CdIn₂GeN₄ in I4̄2m, #121, neutral interstitial Ar, supercell size: 32 atoms
functional: TASK
calculated largest spacing between adjacent energy levels near the Fermi level: 0.412 eV
calculated gap between the highest occupied and lowest unoccupied levels: 0.000 eV

HfGa2-type TiAl₂
functional: r2SCAN-L
mean density of states in a window of roughly ±0.4 eV centred on E_F: 0.448 states/eV per atom

Ca₂MnGe₂ in C2/m, #12, neutral interstitial H, 30-atom simulation cell, with respect to the elemental phases
functional: DFT (PBEsol)
E_f: -0.59 eV

IrRhAl₆ in C2/m, #12
functional: r2SCAN meta-GGA
average distance from Ir to its 11 nearest neighbors: 2.660 Å
average distance from Rh to its 11 nearest neighbors: 2.655 Å

Ba₃Y₂MoO₉ in P3̄m1, #164, neutral Ba-site vacancy (site 1 of 2), supercell size: 30 atoms
functional: r2SCAN meta-GGA
average outward movement of the atoms coordinating the defect site: 0.058 Å
maximum atomic displacement in the host lattice: 0.117 Å

W₂B in I4/mcm, #140, Mn-for-W substitution, 25% Mn-doped
functional: WC
mean density of states in a window of roughly ±0.4 eV centred on E_F: 0.590 states/eV per atom
spin polarisation near the Fermi level: -7.64 %
net spin magnetisation per cell: 1.388 μ_B
highest spin moment of any atom: 1.418 μ_B

IrIn₂O₆ in P4₂/mnm, #136
functional: HSE06 hybrid DFT
highest spin moment of any atom: 0.500 μ_B

Cd₃ZnSe₃Te(010) in Cm, #8, film thickness 4.3 Å
functional: r2SCAN meta-GGA
CBM depth below vacuum: 3.41 eV

Y₂Pt₃AlSi₄ in P4̄m2, #115
functional: HLE17
remark: doubtful
mean density of states in a window of roughly ±0.4 eV centred on E_F: 0.289 states/eV per atom

Ti3Nb2Ru5 in P4/mmm, (110) surface, 8.7 Å film
functional: r2SCAN meta-GGA
WF: 4.50 eV

ScInZnSe₃(010) in P2₁/m, #11, film thickness 7.8 Å
functional: HSEsol
CBM depth below vacuum: 3.29 eV

Cs2TeO2F4 in C2/m, Cl substituting for O, 1 in 8
functional: TASK
net spin magnetisation per cell: 1 μ_B
highest spin moment of any atom: 0.270 μ_B

Cs4In2SeCl9 in Cm, far pair
functional: r2SCAN meta-GGA
remark: doubtful: the cells may be in different spin or electronic states, so their differences needn't come from the stated change
binding energy E_b of the defect pair (negative for attraction): -0.658 eV

Sr₂Cu₃NiAs₄ in P4̄m2, #115
functional: PBEsol+DMFT
maximum long-time d-shell magnetic moment in the paramagnetic phase: 0.198 μ_B
max. d-shell μ_inst: 0.986 μ_B

CoPt₂(001) in I4₁/amd, #141, film thickness 11.4 Å
functional: HSE06 hybrid DFT
calculated E_gap: 0.00 eV

Hf4ZrS2Se8 in P3m1, neutral Se vacancy (site 5 of 8), 45-atom cell
functional: r2SCAN+D3(BJ)
average outward movement of the atoms coordinating the defect site: 0.306 Å
maximum atomic displacement in the host lattice: 0.330 Å